Calculated properties

C12H12Cl4N2Pt (P-1) was studied in rVV10 (remark: doubtful), where its direction-averaged hole mass m_h (harmonic mean) equals 3.374 m0.
Within rVV10, C48H20I4 (P-1) is found to have a formation energy of -0.05 eV atom⁻¹.
Within HSE, Ag4Mg5Tl (P4/mmm) (remark: doubtful: it includes the strain energy of another functional's geometry) is found to have a formation energy of -0.19 eV atom⁻¹.
CsCN (Pmmn) was studied in r²SCAN, where its static relative permittivity equals 5.0.
Within HSE, Zn7HgSe7Te (P3m1) (-2% [0001] uniaxial strain) is found to have a ⟨ε_⊥⟩ of 0.531 %.
IrPt5 (C2/m) was studied in HSE, where its cell volume per atom equals 15.0 A^3/atom.
Within OFR2, TiFeB2 (P2_1/c) is found to have a net spin moment of 0.45 μB/atom.
Within HSE06+D3, C10H10Br6IN2P (C2/m) (external pressure of 2 GPa) is found to have a cell volume per atom of 14.5 A^3/atom.